| compound | space group | system | theory | formation energy [eV] |
|---|---|---|---|---|
| SnZrS2Se2 | P3m1, no. 156 | Sn_Se^{×} (next to 3 Sn), 24-atom supercell, referenced to the pure elements | r2SCAN+D3(BJ)-ATM | 2.00 |